Simulation summary

formula & symmetry & system & method & remark & largest local spin magnetic moment μ$_{spin}$ [Bohr magnetons] \\
\hline
strontium bismuth oxide SrBi$_2$O$_4$ & C2/m & rhodium replacing bismuth (site 2 of 2), site fraction 1/8 & r²SCAN+D3(BJ) & doubtful & 1.071 \\